Calculated properties

Compound	Symmetry	Case	Functional	Remark	Calculated band gap [eV]	experimental value
lambda-MnO2(001) surface	-	6.0 Å film	r²SCAN+rVV10	not the ground state	0.9	bulk MnO2 (β, P42/mnm): band gap 0.26 eV
SnGe2Si3C2	Cm	-	DFT (PBEsol)	-	0.0	-
MoO4Ta(100) surface	#65	6.9 Å film	r2SCAN meta-GGA	-	0.0	-
CdCu2SSiTe3	#7	-	DFT (PBEsol)	-	0.4	-
MoSc2Si2(100) surface	#127	10.0 Å film	HSE06 hybrid DFT	-	0.0	-
Cd3SSe2(10-10) surface	#186	3.7 Å film	HSE06 hybrid DFT	-	2.6	-
Mg3Bi2	R-3c	(0001) surface, 8.6 Å film	r2SCAN meta-GGA	-	1.1	Mg3Bi2 (amorphous): optical gap 0.26 eV (film, 85 K, as deposited, unannealed, optical absorption)
Cd2OS(110) surface	#36	10.5 Å film	AM05	doubtful: the cells may differ in a second way, such as a distortion that only some of them made, so their differences needn't come from the stated change	0.8	-